First-principles data

Formula	Space group	Method	Plasma frequency [eV]	r.m.s. Fermi speed [×10⁵ m/s]	ρ0λ product [×10⁻¹⁶ Ω m²]	ωp,min [eV]	Largest intraband plasma frequency [eV]	ρλ product along the best axis [×10⁻¹⁶ Ω m²]
MoNi4Cu2	Cmmm, #65	DFT-r2SCAN	4.85	3.84	8.71	3.37	6.44	5.25